Calculated properties

* Sr$_3$Co(CN)$_3$ (space group P6$_3$/m), (10$\bar{1}$0) surface plane, terminated by N over Sr: r²SCAN displacement of surface nitrogen atoms away from the middle of the slab -0.01 Å
* barium lutetium oxide Ba$_3$Lu$_4$O$_9$ (space group R3), missing O atom (v$_{\mathrm{O}}$), site 9b at 0.0 0.54 0.58: r2SCAN with HSE06 band edges (remark: further charges may be stable) N$_{unpaired}$ (q = +2) 0.00, N$_{unpaired}$ (q = +1) 1, N$_{unpaired}$ (q = 0) 0.00
* SiAsTe3 (space group R-3), neutral Si vacancy, Si-rich: r2SCAN+rVV10 defect formation energy without geometry optimisation 2.81 eV, Δμ$_{tot}$ 0.0 μ_B
* aluminum arsenide AlAs, antisite As on the Al sublattice (As$_{\mathrm{Al}}$): DD-RSH-CAM ε(+1/+2) − E$_v$ 0.80 eV, E$_c$ − ε(+1/+2) 1.44 eV, ε(0/+1) − E$_v$ 1.28 eV, E$_c$ − ε(0/+1) 0.97 eV